1. α-cristobalite SiO2(101) with a single-silanol density of 4.9 nm⁻², band of the bend of OH bonded to Si (the 3rd highest in wavenumber of 3 such; 3 modes per cell) at the reacting site after the step O-H* + Si(nPr)(OMe)3 → O-Si(nPr)(OMe)2* + MeOH, supercell cross-section 1.6 nm²: rev-vdW-DF2 (remark: such values missed their lab check in r2SCAN+rVV10; the product may have lower forms) intensity-weighted mean harmonic frequency 915 cm⁻¹
2. B1 magnesium oxide, Ce replacing Mg (CeMg), best-case growth conditions for incorporation, μ_Ce = -0.3 eV and μ_Mg = -0.03 eV with the elemental standard states as zero: r²SCAN with HSE06 band edges (remark: not checked against measurements) formation energy in the +1 charge state with the Fermi level at the valence band maximum -1.38 eV
3. β-silicon nitride in P6_3/m, Bi replacing Si (BiSi), ground-state configuration in each charge state: DFT-HSE06 (remark: not checked against measurements) algebraically smallest eigenvalue of Pij, the elastic dipole tensor, in the -1 charge state with EF at the valence-band edge (positive if the crystal expands) 7.9 eV, middle principal elastic dipole moment at charge -1, Fermi level at VBM (sign convention: positive expands the crystal) 8.5 eV, largest eigenvalue of the defect force-dipole tensor at charge -1, with the Fermi level at the valence band edge (positive when the defect expands the lattice) 34.0 eV
4. non-crystalline InGaZnO4 formed by cooling at 3 kelvin per picosecond, In atom (neighbours O at 2.09, 2.20, 2.25, 2.28 and 2.28 Å; nearest metal Ga at 3.07 Å; 2.06 Å from the defect) with the most spin in its sphere at an O vacancy (charge +1; the missing O was bonded to 3 In and 1 Zn; nearest metals In at 2.1 Å, Zn at 2.2 Å, In at 2.6 Å, In at 3.1 Å and In at 3.3 Å): LAK on r²SCAN geometries (remark: not checked against measurements; a learned potential made the glass; it may ionize in a larger cell; the isotropic part lacks core polarization; this form is never the stable one in HSE06) isotropic hyperfine parameter a for In-115 2661 MHz, principal hyperfine parameter Aii of ¹¹⁵In (smallest in magnitude) 2616 MHz, ¹¹⁵In hyperfine coupling tensor principal component (intermediate in magnitude) 2618 MHz, ¹¹⁵In A-tensor principal value (largest by absolute value) 2749 MHz
5. homogeneous gas reaction NbF5 + H → NbF4 + HF (abstraction by H): ωB97M-V//ωB97X-D3(BJ) (remark: this method missed its lab check on activation energies) activation enthalpy at 298 K relative to the separated reactants on the doublet surface 59.5 kJ mol⁻¹
6. iron on the lithium sublattice at the 180-degree (11-20) domain wall in R3c-phase LiNbO3, Y-type domain wall, defect charge +2, position (0.25, 0.25, 0.25) referred to the paraelectric parent's rhombohedral cell, one defect per 82 Å² in the wall plane: r²SCAN+rVV10 (remark: not checked against measurements; uncorrected for its images' field, which can attract the wall) defect–domain-wall binding energy (positive = attractive) 0.037 eV, abs(E_domain 1 − E_domain 2) of the defect 0.000 eV
7. bixbyite In2O3 in Ia-3, Cu on In's site, S6-symmetric In site, charge +2: DFT-HSE06 Cu self-force constant along the softest principal axis 23.0 eV/Å², middle eigenvalue of the on-site force-constant matrix of Cu 25.6 eV/Å², maximum principal value of the onsite force-constant tensor Φii of the copper atom 25.6 eV/Å²
8. gas-phase dissociation Ru(PhEt)⁺ → Ru⁺ + PhEt, PhEt: ethylbenzene: ωB97M-V//ωB97X-D3(BJ) (remark: not checked against measurements; an atom's spin-orbit lowering may be too small) dissociation energy at 0 K 2.87 eV
9. the aqueous cleavage of the Si-Si bond of SiH2(OH)-SiH2OH (a cluster model of silicon) by F⁻, 3 further explicit waters, etchant at 1 mol/L, associative path: LC-ωPBE-D3(BJ)/SMD//B3LYP-D4 (remark: this method missed its lab check) Gibbs energy of activation at 25 °C taken as the largest increase from the reactants or any preceding minimum 85.5 kJ mol⁻¹, log₁₀(k_TST/s⁻¹) per bond (25 °C, [etchant] = 1 M) -2.2
10. iridium in Fm-3m, Ag impurity: optB86b-vdW on r²SCAN geometries (remark: the same calculation in r2SCAN missed its lab check on differences between solutes) equilibrium vacancy-mechanism diffusion activation energy Q, measured from its lowest-energy site 4.08 eV
11. intermediate in the aqueous oxidation of the Si-Ge bond of SiH2(OH)-Ge(SiH3)3 (a cluster model of SiGe) by HO2⁻, 3 further explicit waters, etchant at 1 mol/L, multistep oxidation; at this point: adduct: B3LYP-D4/C-PCM distance between the central Si and the leaving Ge 2.674 angstrom
12. an isolated pair of neutral Fe and Rb atoms, lowest electronic state found, head-on collision, by centre-of-mass energy: scalar-relativistic CCSD(T) (remark: not checked against measurements) turning-point distance for a collision energy of 3000 eV 0.3999 angstrom
13. gas-phase dissociative electron attachment e⁻ + RuCpEt(CO) → RuEt(CO)⁻ + Cp: B2GP-PLYP-D3(BJ)//ωB97X-D3(BJ) (remark: not checked against measurements; a ground state's spin is unsure) thermodynamic threshold energy at 0 K 3.13 eV
14. CCHCCHO adsorbed on Ru(10-15): rev-vdW-DF2 (remark: this method missed its lab check) formation energy relative to CH4(g), H2O(g) and H2(g) 3.60 eV
15. B1 titanium carbide, J ∥ [10-1] on (111), single crystal, Fuchs-Sondheimer-type diffuse surfaces with p = 0: r²SCAN + a Boltzmann size-effect model (remark: not checked against measurements; its bulk resistivity comes from a calculation that missed its lab check) electrical resistivity as a 5 nm thin film at 295 K 36.5 μΩ-cm, electrical resistivity as a 10 nm thin film at 295 K 24.7 μΩ-cm, electrical resistivity as a 20 nm thin film at 295 K 18.1 μΩ-cm
16. monoclinic P21/c phase of ZrO2 with 3.12 cat.% Ca, a compensating O-vacancy site fraction of 1.56% and an uncompensated one of 1.56%, zero stress, one Zr31CaO62 special quasirandom structure (SQS): r²SCAN+rVV10 average QTAIM atomic charge of Ca 1.57 e, average QTAIM atomic charge of Zr 2.64 e, average QTAIM atomic charge of O -1.34 e